Formula & Space group & System & Theory & Remark & a_iso(⁹¹Zr) [MHz] \\
\hline
HfZrO4 & Pc & Al on Hf's site next to N on O's site, polar orthorhombic phase, Hf and Zr in alternate (001) planes, charge +1, spin 1/2, on the O site with 2 Hf and 1 Zr at a mean 2.11 Å, about C1 symmetry, nucleus: Zr with 6 O at 2.03 to 2.22 Å and 1 N at 2.36 Å, 2.36 Å from the atom with the most spin & r2SCAN on HSE06 geometries & the isotropic part is numerically unsure by about 3 MHz; the isotropic part lacks core polarization; in a test radical the isotropic part was over 25% off the all-electron value & 9.18 \\
monoclinic ZrO2 & P21/c & N on O's site next to N on O's site, charge +2, spin 1, on the O site with 3 Zr at a mean 2.09 Å and the O site with 3 Zr at a mean 2.09 Å, about C1 symmetry, nucleus: Zr with 6 O at 2.07 to 2.26 Å and 1 N at 2.28 Å, 2.28 Å from the atom with the most spin & r2SCAN on HSE06 geometries & the ground state is unsure; the isotropic part is numerically unsure by about 3 MHz; the isotropic part lacks core polarization; in a test radical the isotropic part was over 25% off the all-electron value & -18.6 \\